Computed values

According to HSE06, Li substituting for Ga next to P substituting for N in wurtzite GaN [P63mc] (charge +1, spin 1/2, about C1 symmetry, nucleus: Ga with 4 N at 1.93 to 1.99 Å, 3.01 Å from the atom with the most spin) (remark: this charge is never the stable one; rough, as it's sensitive to the k-mesh; the isotropic part lacks core polarization) has a ⁶⁹Ga isotropic hyperfine coupling of 23.2 MHz and an anisotropic part (A∥ − a_iso)/2 of the ⁶⁹Ga hyperfine interaction of 2.09 MHz.
According to r²SCAN on HSE06 geometries, Cl substituting for O next to Li substituting for Ga in monoclinic Ga2O3 (charge +1, spin 1, on the Ga site with 4 O at a mean 1.84 Å and the O site with 3 Ga at a mean 1.91 Å, about Cs symmetry, nucleus: Ga with 4 O at 1.81 to 1.86 Å, 3.26 Å from the atom with the most spin) (remark: the isotropic part lacks core polarization; in a test radical the isotropic part was over 25% off the all-electron value) has a ⁶⁹Ga isotropic hyperfine coupling of -28.5 MHz and an anisotropic part (A∥ − a_iso)/2 of the ⁶⁹Ga hyperfine interaction of 0.59 MHz.